tetragonal YC2 (space group I4/mmm), -2% uniaxial strain along [001] by r2SCAN -> average DOS within approximately ±0.2 eV of the Fermi level 0.236 states/eV per atom, average electron speed at the Fermi level 9.915 10⁵ m/s, directionally averaged bare plasma frequency 7.115 eV, intraband plasma energy for polarisation parallel to the basal plane 6.435 eV, Drude ħω_p (c-axis component) 8.309 eV, orientationally averaged ρλ figure of merit 10.44 10⁻¹⁶ Ω m²
rutile osmium dioxide by PBEsol -> average DOS within approximately ±0.2 eV of the Fermi level 0.484 states/eV per atom, G_VRH 94.67 GPa, isotropic Young's modulus in the Voigt–Reuss–Hill (VRH) scheme 258.1 GPa, elastic stiffness coefficient c11 332.7 GPa, elastic stiffness coefficient c12 298.7 GPa, elastic stiffness coefficient c13 240.3 GPa